Simulation summary

* ruthenium (0001) surface, bare before adsorption, with 5.3 × 10¹⁴ I atoms/cm² adsorbed, reaction 1/2 I2(g) → I(surface), cell area 0.76 nm²: rev-vdW-DF2//r2SCAN+rVV10 (remark: r2SCAN+rVV10 missed its lab check) mean reaction energy (from zero up to this coverage) -2.51 eV, mean reaction energy (from 4.0 per nm² up to this coverage) -2.54 eV